{"compound": "cubic La2O3", "system": "Ta at an interstitial site", "method": "r2SCAN with HSE06 band edges", "remark": "a lower state may be missing; spin-orbit coupling matters here, and is left out; less sure for a partly filled d or f shell; r2SCAN misplaces the host's 4f levels; an unsure finite-size correction; a charge may not be stable; the host's gap may be too narrow", "(+5/+4) level relative to the valence band maximum [eV]": 3.11, "(+5/+4) level's depth below the conduction band minimum [eV]": 1.82, "(+4/+3) level relative to the valence band maximum [eV]": 3.23, "(+4/+3) level's depth below the conduction band minimum [eV]": 1.69}
{"compound": "Si2CN4", "space_group": "Aea2", "system": "Ba substituting for Si", "method": "HSE06 hybrid DFT", "remark": "the host's gap may be too narrow", "(0/-1) level relative to the valence band maximum [eV]": 1.15, "(0/-1) level's depth below the conduction band minimum [eV]": 4.64, "(-1/-2) level relative to the valence band maximum [eV]": 2.01, "(-1/-2) level's depth below the conduction band minimum [eV]": 3.77}
{"compound": "o-HfO2", "space_group": "Pca2_1", "system": "La substituting for Hf paired with N substituting for O, in its lowest form at each charge", "method": "DD-r2SCAN", "remark": "not checked against measurements", "(+2/+1) level relative to the valence band maximum [eV]": 2.01, "pressure derivative of the (+2/+1) level position above the valence-band maximum [meV/GPa]": 1, "pressure derivative of the (+2/+1) level depth below the conduction-band minimum [meV/GPa]": 10}
{"compound": "alpha-Al2O3", "space_group": "R-3c", "system": "interstitial W, net spin 0 μB at charge +4 and 1 μB at charge +3", "method": "HSE06 hybrid DFT", "remark": "the same atoms are lower as another defect; one charge is never the lowest (negative U); the spin is unsure; it has rearranged away from the named sites", "(+4/+3) level relative to the valence band maximum [eV]": 3.13, "(+4/+3) level's depth below the conduction band minimum [eV]": 4.99}
{"compound": "zinc-blende ZnS", "space_group": "F-43m", "system": "Ag substituting for Zn paired with a S-site vacancy, in its lowest form at each charge", "method": "HSE06 hybrid DFT", "remark": "not checked against measurements", "(+1/-1) level relative to the valence band maximum [eV]": 1.77, "pressure derivative of the (+1/-1) level position above the valence-band maximum [meV/GPa]": -141, "pressure derivative of the (+1/-1) level depth below the conduction-band minimum [meV/GPa]": 204}
{"compound": "alpha-quartz SiO2", "space_group": "P3_221", "system": "P substituting for Si paired with a Si-site vacancy, net spin 1 μB at charge -2 and 0 μB at charge -3, in a metastable form at charge -2", "method": "HISS", "remark": "one charge is never the lowest (negative U); an unsure charge correction; this method missed its lab check", "(-2/-3) level relative to the valence band maximum [eV]": 5.59, "(-2/-3) level's depth below the conduction band minimum [eV]": 3.39}
{"compound": "diamond cubic Si", "system": "substitutional Se atom paired with a substitutional Zn atom, in its lowest form at each charge", "method": "r2SCAN meta-GGA", "remark": "one charge would lose its carrier to a band", "(+1/0) level relative to the valence band maximum [eV]": -0.10, "pressure derivative of the (+1/0) level position above the valence-band maximum [meV/GPa]": -5, "pressure derivative of the (+1/0) level depth below the conduction-band minimum [meV/GPa]": -13}
{"compound": "tetragonal TiBaO3", "space_group": "P4mm", "system": "Li substituting for Ba", "method": "HSE06 hybrid DFT", "remark": "the perfect host is probably unstable at 0 K; the host's gap is unsure; not checked against measurements", "(+1/-1) level relative to the valence band maximum [eV]": 0.68, "(+1/-1) level's depth below the conduction band minimum [eV]": 2.67}
{"compound": "bixbyite In2O3", "system": "Ag substituting for In, on the In site with 6 O neighbours at a mean 2.18 Å, net spin 0 μB at charge +2 and 1 μB at charge +1", "method": "r2SCAN meta-GGA", "remark": "the host itself traps this carrier about as well; this method missed its lab check", "(+2/+1) level relative to the valence band maximum [eV]": 0.07, "(+2/+1) level's depth below the conduction band minimum [eV]": 1.60}
{"compound": "bixbyite Dy2O3", "system": "C substituting for O", "method": "r2SCAN with HSE06 band edges", "remark": "an unsure finite-size correction; the host's gap may be too narrow; 4f levels left out", "(+6/+4) level relative to the valence band maximum [eV]": 1.22, "(+6/+4) level's depth below the conduction band minimum [eV]": 4.23}
{"compound": "ZB GaAs", "system": "Ga-on-As antisite paired with S substituting for As, in its lowest form at each charge", "method": "HSE06 hybrid DFT", "(0/-1) level relative to the valence band maximum [eV]": 0.51, "pressure derivative of the (0/-1) level position above the valence-band maximum [meV/GPa]": 4, "pressure derivative of the (0/-1) level depth below the conduction-band minimum [meV/GPa]": 113}
{"compound": "Al atom inserted into amorphous As2Se3", "system": "mean over cells' lowest sites", "method": "DD-PBE0 on r2SCAN geometries", "remark": "not checked against measurements; a learned potential made the glass; the guest binds to a flaw of the glass in some cells; a charge between them is left out, as it didn't stay on the guest", "(+3/+1) level relative to the valence band maximum [eV]": 0.31}
{"compound": "rutile MgF2", "space_group": "P42/mnm", "system": "interstitial Pt", "method": "DD-RSH-CAM", "remark": "a lower state may be missing; spin-orbit coupling matters here, and is left out; less sure for a partly filled d or f shell; the host's gap may be too wide; this method missed its lab check", "(0/-2) level relative to the valence band maximum [eV]": 11.02, "(0/-2) level's depth below the conduction band minimum [eV]": 3.19}
{"compound": "ordered ZnSe0.25S0.75", "space_group": "P-43m", "system": "W substituting for Zn, an ordered alloy", "method": "r2SCAN with HSE06 band edges", "remark": "spin-orbit coupling matters here, and is left out; less sure for a partly filled d or f shell; the host's gap may be too narrow", "(+2/+1) level relative to the valence band maximum [eV]": 1.55, "(+2/+1) level's depth below the conduction band minimum [eV]": 1.49, "(+1/0) level relative to the valence band maximum [eV]": 2.21, "(+1/0) level's depth below the conduction band minimum [eV]": 0.82, "(0/-1) level relative to the valence band maximum [eV]": 2.71, "(0/-1) level's depth below the conduction band minimum [eV]": 0.33}
{"compound": "rhombohedral Bi2Te3", "space_group": "R-3m", "system": "Sr substituting for Bi", "method": "r2SCAN+rVV10 with HSE06 band edges + a hydrogenic model with r2SCAN's band mass", "remark": "spin-orbit coupling matters here, and is left out; this method missed its lab check", "(0/-1) level relative to the valence band maximum [eV]": 0.00, "(0/-1) level's depth below the conduction band minimum [eV]": 0.84}
{"compound": "ordered Mg0.5Zn0.5O", "space_group": "Pmc2_1", "system": "Li substituting for Zn, an ordered alloy", "method": "r2SCAN with HSE06 band edges + a polaron self-interaction correction", "remark": "the host's gap may be too narrow; this method missed its lab check", "(0/-1) level relative to the valence band maximum [eV]": 1.17, "(0/-1) level's depth below the conduction band minimum [eV]": 2.70}
{"compound": "rutile SnO2", "space_group": "P42/mnm", "system": "C on O's site, net spin 0 μB at charge +6 and 1 μB at charge +5", "method": "HSE06 hybrid DFT", "remark": "it has rearranged away from the named sites; the same atoms are lower as another defect; one charge is never the lowest (negative U); an unsure charge correction", "(+6/+5) level relative to the valence band maximum [eV]": 1.35, "(+6/+5) level's depth below the conduction band minimum [eV]": 1.51}
{"compound": "wurtzite AlN", "system": "Y substituting for Al paired with a N-site vacancy, in its lowest form at each charge", "method": "DD-r2SCAN", "remark": "not checked against measurements", "(+1/0) level relative to the valence band maximum [eV]": 4.25, "pressure derivative of the (+1/0) level position above the valence-band maximum [meV/GPa]": 4, "pressure derivative of the (+1/0) level depth below the conduction-band minimum [meV/GPa]": 40}
{"compound": "4H-SiC", "system": "F substituting for C paired with Ge substituting for Si, in its lowest form at each charge", "method": "DD-r2SCAN", "remark": "its two charges lie on unlike sites or axes; not checked against measurements", "(+3/+1) level relative to the valence band maximum [eV]": 0.98, "pressure derivative of the (+3/+1) level position above the valence-band maximum [meV/GPa]": -2, "pressure derivative of the (+3/+1) level depth below the conduction-band minimum [meV/GPa]": 5}
{"compound": "bixbyite Y2O3", "system": "Ni substituting for Y, on the Y site with 6 O neighbours at a mean 2.28 Å, net spin 2 μB at charge -1 and 1 μB at charge -2, in a metastable form at charge -1", "method": "DD-r2SCAN", "(-1/-2) level relative to the valence band maximum [eV]": 5.60, "(-1/-2) level's depth below the conduction band minimum [eV]": 1.21}
{"compound": "Al8SbAs7", "space_group": "F-43m", "system": "Au on Al's site, an ordered alloy, on the 16e site with 3 As + 1 Sb neighbours at a mean 2.49 Å", "method": "HSE06 hybrid DFT", "remark": "spin-orbit coupling matters here, and is left out; less sure for a partly filled d or f shell; a charge may not be stable", "(-1/-2) level relative to the valence band maximum [eV]": 1.43, "(-1/-2) level's depth below the conduction band minimum [eV]": 0.23}
{"compound": "rhombohedral YOF", "system": "Au at an interstitial site", "method": "r2SCAN with HSE06 band edges", "remark": "a lower state may be missing; spin-orbit coupling matters here, and is left out; less sure for a partly filled d or f shell; an unsure finite-size correction; the host's gap may be too narrow", "(+3/+1) level relative to the valence band maximum [eV]": 1.36, "(+3/+1) level's depth below the conduction band minimum [eV]": 5.28}
{"compound": "Si_S in free-standing monolayer 1T-ZrS2", "method": "HSE06 hybrid DFT", "remark": "depends on the cell's size; one charge is never the lowest in HSE06 (negative U); such values missed their lab check", "(0/-1) level relative to the valence band maximum [eV]": 1.96, "(0/-1) level's depth below the conduction band minimum [eV]": 0.10, "ε(0/-1) vs. vacuum [eV]": -5.15}
{"compound": "N adatom on a freestanding 1T-phase HfSe2 monolayer", "method": "rev-vdW-DF2", "remark": "the same atoms are lower as another defect; such values missed their lab check", "(+1/0) level relative to the valence band maximum [eV]": 0.00, "(+1/0) level's depth below the conduction band minimum [eV]": 0.57, "ε(+1/0) vs. vacuum [eV]": -5.70}
{"compound": "Pb2ZrTiO6", "space_group": "R3m", "system": "Re on Ti's site", "method": "r2SCAN with HSE06 band edges", "remark": "spin-orbit coupling matters here, and is left out; less sure for a partly filled d or f shell; a charge may not be stable; the host's gap is unsure", "(+3/+2) level relative to the valence band maximum [eV]": 1.78, "(+3/+2) level's depth below the conduction band minimum [eV]": 2.09, "(+2/+1) level relative to the valence band maximum [eV]": 2.01, "(+2/+1) level's depth below the conduction band minimum [eV]": 1.87, "(+1/0) level relative to the valence band maximum [eV]": 2.17, "(+1/0) level's depth below the conduction band minimum [eV]": 1.70}
{"compound": "α-GaN", "system": "As substituting for N paired with Mg substituting for Ga, in its lowest form at each charge", "method": "DD-r2SCAN", "remark": "the pair may not be bound; not checked against measurements", "(0/-1) level relative to the valence band maximum [eV]": 1.54, "pressure derivative of the (0/-1) level position above the valence-band maximum [meV/GPa]": 4, "pressure derivative of the (0/-1) level depth below the conduction-band minimum [meV/GPa]": 33}
{"compound": "GaAl3P4", "space_group": "P-43m", "system": "Sr on Ga's site, an ordered alloy", "method": "HSE06 hybrid DFT", "remark": "not checked against measurements", "(+1/0) level relative to the valence band maximum [eV]": 0.12, "(+1/0) level's depth below the conduction band minimum [eV]": 2.19, "(0/-1) level relative to the valence band maximum [eV]": 0.65, "(0/-1) level's depth below the conduction band minimum [eV]": 1.65}
{"compound": "ferroelectric NbLiO3", "system": "Ar at an interstitial site", "method": "HSE06 hybrid DFT", "remark": "the carriers may be the host's own; a lower state may be missing; a less sure level; the host's gap is unsure; the guest may have taken a host atom's site; this method missed its lab check", "(+2/0) level relative to the valence band maximum [eV]": 1.99, "(+2/0) level's depth below the conduction band minimum [eV]": 3.14}
{"compound": "Ga atom inserted into amorphous Ta2O5", "system": "mean over cells' lowest sites", "method": "r2SCAN meta-GGA", "remark": "not checked against measurements; a learned potential made the glass; a charge between them is left out, as it didn't stay on the guest", "(+3/+1) level relative to the valence band maximum [eV]": 2.83}
{"compound": "an extra Sr atom in amorphous Si2N2O", "system": "mean over cells' lowest sites", "method": "PBEsol on r2SCAN geometries", "remark": "not checked against measurements; a learned potential made the glass; the guest binds to a flaw of the glass in some cells", "(+2/0) level relative to the valence band maximum [eV]": 1.47}
{"compound": "ordered GeSe0.25S0.75", "space_group": "P-1", "system": "Mo substituting for Ge, an ordered alloy, on the 2i site with 3 S neighbours at a mean 2.44 Å", "method": "r2SCAN+rVV10 with HSE06 band edges", "remark": "less sure for a partly filled d or f shell", "(+1/0) level relative to the valence band maximum [eV]": 0.71, "(+1/0) level's depth below the conduction band minimum [eV]": 0.90}
{"compound": "Ru_Se point defect in suspended monolayer 2H-MoSe2", "method": "HSE06 hybrid DFT", "remark": "such values missed their lab check", "(+1/0) level relative to the valence band maximum [eV]": 0.39, "(+1/0) level's depth below the conduction band minimum [eV]": 1.59, "ε(+1/0) vs. vacuum [eV]": -5.33}